Simulation summary

With r²SCAN+rVV10, we obtain for benzaldehyde adsorbed on bare Ru(0001) (coverage 0.99 per nm², intact) a distortion energy of the surface on adsorption of 0.27 eV, a molecular deformation energy on adsorption of 1.88 eV, an interaction energy (E_int) of the distorted fragments, adsorbate and surface of -5.97 eV and a change in nonlocal dispersion energy on adsorption of -0.93 eV. With r²SCAN+rVV10//rev-vdW-DF2, we obtain for the reaction RuCl* → Ru* + Cl* on Al-terminated RuAl(100) (remark: this method puts whole depositions too far uphill) a reaction energy E_rxn, non-interacting separate adsorbates of 0.13 eV. With LAK ΔSCF on r²SCAN geometries, we obtain for a Ga atom (neighbours O at 1.83, 1.83, 1.83 and 1.92 Å; nearest metal In at 2.93 Å) in amorphous InGaZnO4 (cooled at 3 K/ps) (defect-free, quenched sample 7) (remark: not checked against measurements; a learned potential made the glass) a core-electron binding energy shift ΔCEBE of Ga 2p from the Ga mean in the defect-free film of 0.34 eV. With r²SCAN, we obtain for monoclinic (P21/c) Hf0.5Zr0.5O2 (clamped to the polar phase's (111) plane at -1% biaxial strain, in its own lowest orientation, one quasi-random Hf16Zr16O64 cell) (remark: not checked against measurements; the monoclinic phase is strongly distorted) a one third of the trace of the static dielectric tensor at fixed strain of 22.9, a static permittivity normal to the film at fixed strain, with its long axis at about 55° to the film's normal, its twofold axis at about 55° to the film's normal and the normal within its acute angle of 21.1, an average high-frequency dielectric constant ε_∞ of 4.69, a minimum principal static dielectric constant (clamped, constant strain) of 15.9, an ε_2^S (static, ε_1^S ≤ ε_2^S ≤ ε_3^S, principal values) of 22.4 and a largest principal static dielectric constant at fixed strain of 30.4. With HSE06 on r²SCAN geometries, we obtain for an O atom (bonded to 4 In at 2.16 to 2.37 Å) in a-InZnO (In:Zn = 2:1) (defect-free, melt-quenched sample 2) (remark: such values missed their lab check; a learned potential made the glass) a ¹⁷O quadrupole coupling constant (C_Q) of -2.73 MHz. Calculations on CH3CH2CH on Mo/N-terminated β-Mo2N(001) with r²SCAN+rVV10//rev-vdW-DF2 (remark: the same calculation in rev-vdW-DF2 missed its lab check) yield a formation energy referenced to gas-phase CH4 and H2 of 1.75 eV. With r²SCAN, we obtain for a Zn atom (bonded to 3 O and 1 H; to 4 O without the defect; 1.73 Å from the defect) at interstitial H (charge -1; as H on metal; nearest metals Zn at 1.6 Å, Zn at 1.7 Å, Zn at 2.6 Å, Zn at 2.6 Å and Zn at 2.8 Å) in a-InZnO (In:Zn = 1:3) (remark: not checked against measurements; a learned potential made the glass; usually not the lowest form at this charge; includes a lasting rearrangement of the glass; without the cell's charged background, about 0.2 eV higher per unit of positive charge; with the core hole its sign may differ) an initial-state Zn 1s core-level shift (CLS) from the mean Zn binding energy in the defect-free film of 0.17 eV and an initial-state zinc 1s core-electron binding energy minus that of the same atom without the defect of 0.41 eV. Calculations on S in place of one Co atom in the top plane of the ferromagnetic Co(0001) surface with rev-vdW-DF2 yield a S z-coordinate relative to the top atoms of the clean slab (positive towards vacuum) of 0.14 Å, an off-center displacement of S of 0.14 Å, a distance from the sulfur atom to its nearest cobalt neighbor of 2.51 Å, a net Bader charge of S of -0.73 e, a change in the slab's magnetic moment of -1.2 μB and a max. host atom displacement of 0.04 Å. With HSE06 (partly with r²SCAN force constants) + T-matrix and Boltzmann transport, we obtain for P-site O in cubic InP (F-43m) (q = -1, n_def = 1 × 10²⁰ cm⁻³, no scattering by free carriers) (remark: the same calculation in r2SCAN missed its lab check on dopants that give free carriers; the defect's scattering is probably a little low; from a small supercell, whose images affect the defect strongly) a mode-averaged phonon-defect scattering rate at 0.5 THz with only the interatomic force constants (IFCs) perturbed of 0.092 ns⁻¹, a mode-averaged phonon-defect scattering rate at 1 THz with only the interatomic force constants (IFCs) perturbed of 2.5 ns⁻¹, a mode-averaged phonon-defect scattering rate at 1.5 THz with only the interatomic force constants (IFCs) perturbed of 83 ns⁻¹, a mode-averaged phonon-defect scattering rate at 2 THz with only the interatomic force constants (IFCs) perturbed of 67 ns⁻¹ and a mode-averaged phonon-defect scattering rate at 3 THz with only the interatomic force constants (IFCs) perturbed of 55 ns⁻¹. Calculations on a C atom (in C4H12NOSi; bonded to 3 H and Si) of the adsorbed product of the step O-SiMe2(NMe2)* + N2O → O-SiMe(NMe2)(OMe)* + N2 (earlier: SiMe2(NMe2)2 binds at O-H and loses NMe2 as HNMe2) on (101) surface of α-cristobalite SiO2 with a single-silanol density of 4.9 nm⁻² (adsorption density 0.61 nm⁻²) with r²SCAN+rVV10 (remark: the product may have lower forms) yield a r(C-H) of 1.09 Å, a r(C-Si) of 1.85 Å and a height h above the top non-H atom of the adsorbate-free slab of 2.8 Å. With ωB97M-V/C-PCM//B3LYP-D4, we obtain for the breaking of the boron–oxygen bond of B(OH)2–OSi(OH)3, a molecular model of borosilicate glass, by solvent water with the aid of HF (3 additional explicit water molecules, 1 M etchant, associative mechanism) (remark: this method missed its lab check; the change with temperature is unreliable) a per-bond log10 TST rate (rate in s⁻¹) for 1 M etchant at T = 80 °C of 1.5. With transition-state theory on HSE06-D3(BJ)//r²SCAN+rVV10, we obtain for the reaction GeH3CH3(g) → GeH2CH3* + H* (dissociative adsorption) at the two atoms of one dimer (bare Si and bare Si) on hydrogen-passivated (2×1) reconstruction of the silicon (001) surface, outside the reaction site (2.36 nm² surface cell) (remark: r2SCAN+rVV10 missed its lab check on barriers) a log₁₀ of the rate of crossing the barrier from the gas, per free site, in s⁻¹, at p = 1 Torr and T = 400 °C of 3.7, a log₁₀ of the rate of crossing the barrier from the gas, per free site, in s⁻¹, at p = 1 Torr and T = 600 °C of 3.3, a log₁₀ of the rate of crossing the barrier from the gas, per free site, in s⁻¹, at p = 1 Torr and T = 800 °C of 3.1, a log₁₀ of the rate of crossing the barrier from the gas, per free site, in s⁻¹, at p = 1 Torr and T = 1000 °C of 2.9, a log10 k_ads→TS (k in s⁻¹) at 400 °C of 10.0 and a log10 k_ads→TS (k in s⁻¹) at 600 °C of 10.4. Calculations on the intermediate in the aqueous cleavage of the Ga-N bond of Ga(OH)2(H2O)-NHGa(OH)2(H2O) (a cluster model of GaN) by acetic acid (3 further explicit waters, etchant at 1 mol/L, a path on which the metal first binds the new group; at this point: with the bond whole and a new group other than water on the metal) with ωB97M-V/SMD//B3LYP-D4 yield a Ga-N Wiberg bond order (bond to the leaving group) of 0.55, an IAO charge on the central Ga atom of 1.31 e and a q_IAO(leaving N) of -0.95 e. Calculations on the reaction [I]* + HfCl4 → Cl* + [I]HfCl3 at a full inhibitor layer of iodoethane (bound by EtI → C2H5* + I*; 1.7 per nm²) on amorphous HfO2 with 6.7 OH per nm² (1.19 nm² cell) with rev-vdW-DF2//r²SCAN+rVV10 (remark: not checked against measurements; one patch of a glass that a learned potential made) yield a reaction energy from the separated reactants to the separated products of 1.21 eV. With B2GP-PLYP-D3(BJ)//ωB97X-D3(BJ), we obtain for the gas-phase dissociative ionization e⁻ + AsCl2(OtBu) → AsCl2 + OtBu⁺ (rearranged) + 2 e⁻ (remark: not checked against measurements) a thermodynamic threshold (T = 0 K) of 9.03 eV. Calculations on a Cu atom (in C10H14CuO4; bonded to O and C, and to 3 Mo of the surface) of the adsorbed product of the step Cu(acac)2 → Cu(acac)* + acac* on pristine Mo(110) (adsorption density 0.89 nm⁻²) with r²SCAN on r²SCAN+rVV10 geometries (remark: the product may have lower forms) yield a net Bader charge of the copper atom in the ground state of 0.31 e, a net Bader charge of the core-ionized copper atom, core-hole charge included of 0.74 e and an adsorbate's uptake of Bader electrons in response to core ionisation (overstates the charge transfer) of 0.71. Calculations on dissociative electron attachment to gas-phase RhH2Cl yielding Cl⁻ and RhH2 with PBE0-D3(BJ)//ωB97X-D3(BJ) (remark: not checked against measurements; a species has a lower, rearranged form) yield a thermodynamic threshold (T = 0 K) of -0.43 eV. Calculations on the reaction SiH2* → SiH* + H* on Si/Ti-terminated C54-TiSi2(131) (axes a < b < c) with harmonic transition-state theory on optB88-vdW//rev-vdW-DF2 (remark: the same calculation in rev-vdW-DF2 missed its lab check on barriers) yield a log10 of the forward rate constant in s⁻¹ at 200 °C of 10.2, a log10 of the forward rate constant in s⁻¹ at 300 °C of 10.7, a log10 of the forward rate constant in s⁻¹ at 400 °C of 11.2 and a log₁₀(k_−1/s⁻¹), reverse step, per site with θ = 1 for each reacting adsorbate, T = 300 °C of 10.6. With RPBE, we obtain for the Al self-interstitial in tetragonal TiAl3 (I4/mmm) (TiAl3 prototype, Pearson symbol tI8) (remark: not checked against measurements) an effective formation energy at 300 °C and exact stoichiometry of 2.13 eV. Calculations on the gas-phase dissociative electron attachment e⁻ + GeCl3(NEt2) → GeCl2(NEt2)⁻ + Cl with r²SCAN-D4//ωB97X-D3(BJ) (remark: not checked against measurements) yield a thermodynamic threshold (T = 0 K) of 0.78 eV. With r²SCAN+rVV10, we obtain for the etch step *Cu + *Br → CuBr(g) (the Cu is an adatom, and takes Br from the terrace) on Cu(100) with 1.0 Br/nm² on the terrace (1.01 nm² surface cell) a Bader charge of the reacting Br atom in the activated complex of -0.50 e. Calculations on an extra Mo atom in amorphous Zr2Al2O7 (charge +6, Fermi level at mid-gap, mean over cells' lowest sites) with PBEsol on r²SCAN geometries (remark: not checked against measurements; a learned potential made the glass) yield a heat of solution relative to bulk Mo of 3.55 eV and a solution energy referenced to the isolated Mo atom of -3.56 eV. Calculations on Sb substituting for Si at the (114)[1-10] symmetric tilt grain boundary in C11b MoSi2 (one solute atom per 0.81 nm²) with RPBE (remark: not checked against measurements; the fracture surfaces are metastable) yield a free-surface minus interface segregation energy per solute atom (Rice-Wang, negative = embrittling), with the most stable site on either fracture surface of -2.01 eV. Calculations on the gas-phase reaction Hf(MeCp)(OH)3 → Hf(MeCp)(OH)2 + OH with a collision-limit estimate on r²SCAN-D4//PBE0-D3(BJ) (remark: not checked against measurements) yield a log10 of the upper limit to the high-pressure-limit rate constant (s⁻¹) at 200 °C of -37.6, a log10 of the upper limit to the high-pressure-limit rate constant (s⁻¹) at 300 °C of -28.0 and a log10 of the upper limit to the high-pressure-limit rate constant (s⁻¹) at 400 °C of -21.2.